{"formula": "IGZO", "sg": "P2/m, no. 10", "case": "substitutional Se impurity at the O site, ordered-cation cell, O site, neighbours 2 Ga + 2 Zn, d_avg = 2.03 Å, M = 1 μB (q = +1), M = 0 μB (q = 0), metastable at q = 0", "xc": "DD-r²SCAN + one-dimensional multiphonon theory with HSE06 coupling", "remark": "one charge is never the lowest (negative U); depends on where the coupling is taken; such values missed their lab check badly, and real capture can be far faster", "direct multiphonon capture cross-section at 300 K (hole capture at charge 0) [cm²]": 1.5e-18}
{"formula": "SiH4 on a-SiO2 with 4.1 F per nm²", "case": "coverage 0.69 × 10¹⁴ cm⁻², molecular state", "xc": "r²SCAN+rVV10", "remark": "one small patch, and a learned potential made the glass; the surface is metastable, as it has a lower form", "shortest nonbonded distance from adsorbate Si to surface O [Å]": 3.23, "largest change in Si-H bond length on adsorption [Å]": -0.003}